Compound, Space group, Case, Functional, Remark, Result
Cu7IrAl8O16, P2/m, dopants on mutually distant sites, hybrid DFT (HSE06), -, calculated maximum gap around the Fermi energy 1.053 eV; calculated highest occupied to lowest unoccupied eigenvalue gap 0.294 eV; total magnetization of the cell 4 μ_B; maximum local spin moment 0.879 μ_B
Rb2ZnP2Se6, P-1, "point defect Sb_Se (site 5 of 6), site fraction 1/24", hybrid DFT (HSE06), doubtful, calculated maximum gap around the Fermi energy 1.363 eV
In3Ga3PSb5, Cm, "neutral point defect H_i, 36-atom simulation cell", hybrid DFT (HSE06), -, calculated maximum gap around the Fermi energy 0.495 eV; calculated highest occupied to lowest unoccupied eigenvalue gap 0.000 eV
ScZn2BiO6, R3, "neutral point defect V_O (site 2 of 2), 40-atom simulation cell", r2SCAN+rVV10, doubtful, calculated maximum gap around the Fermi energy 0.943 eV
WMo2Se2Te4, P-6m2, "neutral point defect H_i, 36-atom simulation cell", r2SCAN+rVV10, -, calculated maximum gap around the Fermi energy 0.613 eV; calculated highest occupied to lowest unoccupied eigenvalue gap 0.000 eV
SrV4O10, P-1, "point defect Na_V (site 2 of 4), site fraction 1/8", B3PW91, doubtful, calculated maximum gap around the Fermi energy 2.149 eV
CdSnO2, P1, "neutral Sn vacancy (site 1 of 3), 24-atom cell", HSE06+D3(BJ), -, calculated maximum gap around the Fermi energy 1.581 eV; calculated highest occupied to lowest unoccupied eigenvalue gap 0.000 eV
Ge3As2P, C2/m, -, DFT (r2SCAN), -, calculated maximum gap around the Fermi energy 0.669 eV; calculated highest occupied to lowest unoccupied eigenvalue gap 0.669 eV
HgZn3S2Se2, P3m1, "neutral point defect S_i, 48-atom simulation cell", DFT (r2SCAN), -, calculated maximum gap around the Fermi energy 0.486 eV; calculated highest occupied to lowest unoccupied eigenvalue gap 0.486 eV
Ga2SeS, R-3m, "neutral Ga vacancy (next to 1 Ga and 3 Se), 32-atom cell", HSE06+D3(BJ), -, calculated maximum gap around the Fermi energy 1.015 eV; calculated highest occupied to lowest unoccupied eigenvalue gap 0.000 eV
Cd8S4SeTe3, P1, -, DFT (r2SCAN), -, calculated maximum gap around the Fermi energy 0.604 eV; calculated highest occupied to lowest unoccupied eigenvalue gap 0.604 eV
HgZn2S2Te, P3m1, "neutral S-on-Hg antisite, 24-atom cell", r2SCAN+D3(BJ)-ATM, "doubtful: the moment doesn't fit the electron count, so bands are partly filled on this k-mesh", calculated maximum gap around the Fermi energy 0.824 eV; calculated highest occupied to lowest unoccupied eigenvalue gap 0.000 eV